Computed values

| Compound | Case | Functional | Remark | Minimum log10 ratio of the uptake rate on Co(0001) to that on SiO2 at 250 °C | Minimum log10 ratio of the uptake rate on Co(0001) to that on SiO2 at 350 °C | Upper bound of log_10(r_Co(0001)/r_SiO2), r = uptake rate, at 250 °C | Upper bound of log_10(r_Co(0001)/r_SiO2), r = uptake rate, at 350 °C |
|---|---|---|---|---|---|---|---|
| bare Co(0001) versus amorphous SiO2 with 4.1 OH per nm² | initial uptake of tricarbonyl(trimethylenemethane)ruthenium after the inhibitor ethanol (100 Pa; a layer with a one-molecule gap in each cell wherever it stays), precursor at 10 Pa | transition-state theory on r²SCAN+rVV10 (no better than guessing on published processes) | this method missed its lab check on sticking probabilities; first steps on ideal surfaces, not a film's selectivity; one patch of a glass that a learned potential made; the limits are for a further step that takes 1 s or no time; the reference surface relaxed to a lower form; the slab has a lower form; this approach missed its lab check on selectivity; uptake on Co(0001) is rough | -3.7 | -3.1 | -2.2 | 0.1 |